First-principles data

## BaCd2Sb2(10-11) surface [#164], 7.5 Å thin film
DFT (PBE) results
mean nearest-neighbour distance: 2.964 Å
film thickness measured between the outermost atomic centers: 4.626 Å
shortest interatomic distance: 2.802 Å

## OZn, film, in (10-10) orientation,, around 8 angstroms thick, outermost oxygen swapped out for tellurium
DFT (PBEsol) results
mean nearest-neighbour distance: 2.065 Å
thickness between the outermost atoms: 8.882 Å
nearest-neighbor distance between a substituted site and the rest of the film: 2.634 Å

## AgCl, film, in (001) orientation,, around 11 angstroms thick, outermost silver swapped out for copper
r2SCAN meta-GGA results
mean nearest-neighbour distance: 2.472 Å
thickness between the outermost atoms: 8.145 Å
nearest-neighbor distance between a substituted site and the rest of the film: 2.307 Å

## wurtzite ZnSe [P63mc], (10-10) surface, 3.4 Å film
DFT (PBEsol) results
mean nearest-neighbour distance: 2.367 Å
film thickness measured between the outermost atomic centers: 1.685 Å
shortest interatomic distance: 2.367 Å

## InCu3O2 [R-3m], (0001) surface, 13.1 Å film
DFT (PBE) results
mean nearest-neighbour distance: 1.958 Å
film thickness measured between the outermost atomic centers: 10.56 Å
shortest interatomic distance: 1.840 Å

## Pb5S2Se2Te(11-20) surface [#166], 6.5 Å thin film
DFT (PBEsol) results
mean nearest-neighbour distance: 2.827 Å
film thickness measured between the outermost atomic centers: 4.582 Å
shortest interatomic distance: 2.641 Å

## rock-salt ZrN [Fm-3m], (110) surface, 11.4 Å film
DFT (PBE) results
mean nearest-neighbour distance: 2.225 Å
film thickness measured between the outermost atomic centers: 9.563 Å
shortest interatomic distance: 2.172 Å

## Hf3O8Zr(100) surface [#65], 6.8 Å thin film
r2SCAN meta-GGA results
mean nearest-neighbour distance: 1.988 Å
film thickness measured between the outermost atomic centers: 6.334 Å
shortest interatomic distance: 1.908 Å

## Ru2Rh [Cmcm], (001) surface, 6.4 Å film
DFT (PBEsol) results
mean nearest-neighbour distance: 2.582 Å
film thickness measured between the outermost atomic centers: 4.252 Å
shortest interatomic distance: 2.570 Å

## NbSe4W [#12], atomically thin sheet, 1-layer slab
PBE+D3(BJ) results
mean nearest-neighbour distance: 2.550 Å
thickness between the outermost atoms: 3.432 Å
cell length a: 3.363 Å
b-axis lattice constant: 5.822 Å

## face-centered cubic Ru(001) surface, 13.1 Å thin film
DFT-LDA results
mean nearest-neighbour distance: 2.600 Å
film thickness measured between the outermost atomic centers: 11.08 Å
shortest interatomic distance: 2.571 Å

## HfSnSe4 [P2/m], sheet, 1 layer
r²SCAN+D3(BJ) results
mean nearest-neighbour distance: 2.680 Å
thickness between the outermost atoms: 3.142 Å
cell length a: 3.762 Å
b-axis lattice constant: 6.644 Å